Crystal	Space group	Functional	Result
hexagonal RbBa(CO3)F	#187	r2SCAN shifted to the HSE06 gap	refractive index at 589 nm (across c) 1.57; refractive index at 589 nm (along c) 1.48
orthorhombic Mg3MoN3	#63	r2SCAN shifted to the HSE06 gap	refractive index at 589 nm (along a) 3.04; refractive index at 589 nm (along b) 2.75; refractive index at 589 nm (along c) 1.89
monoclinic Cm2Ta2O7Cl2	#12	r2SCAN shifted to the HSE06 gap	refractive index at 589 nm (nearly perpendicular to the ab plane) 2.13; refractive index at 589 nm (at 3° from a) 2.15; refractive index at 589 nm (along b) 2.17
rhombohedral FeIn(BO3)2	#148	r2SCAN+U shifted to the HSE06 gap	refractive index at 589 nm (across c) 1.98; refractive index at 589 nm (along c) 1.89
RbCdScSe3	P21/m	r2SCAN+rVV10 shifted to the HSE06 gap	refractive index at 589 nm (at 31° from a) 2.40; refractive index at 589 nm (along b) 2.62; refractive index at 589 nm (at 50° from c) 2.70
monoclinic LiAgCuF6	#15	r2SCAN shifted to the HSE06 gap	refractive index at 589 nm (along b) 2.07; refractive index at 589 nm (at 38° from a) 2.13; refractive index at 589 nm (at 37° from c) 2.32
YSbS3	P21/m	r2SCAN+rVV10 shifted to the HSE06 gap	refractive index at 589 nm (at 23° from c) 3.14; refractive index at 589 nm (at 19° from a) 3.59; refractive index at 589 nm (along b) 3.60
monoclinic Tl3MoBr7	#8	r2SCAN+U+rVV10 shifted to the HSE06 gap	refractive index at 589 nm (along b) 1.82; refractive index at 589 nm (at 8° from c) 1.98; refractive index at 589 nm (nearly perpendicular to the bc plane) 2.19